Simulation summary

Hf(C9H6NO)(OH)5²⁻ ion in water solution, pentagonal bipyramidal, singlet, ligand bound by 1 phenolic O and 1 ring N; ligand, in any protonation state: 8-hydroxyquinolinate; B3LYP-D4/C-PCM with 12 explicit outer waters; mean bond length from Hf to the ligand's phenolic O: 2.217 Å; mean bond length from Hf to the ligand's ring N: 2.490 Å; mean bond length from Hf to hydroxide: 2.141 Å; number of hydrogen bonds donated to the outer waters: 1; number of hydrogen bonds accepted from the outer waters: 11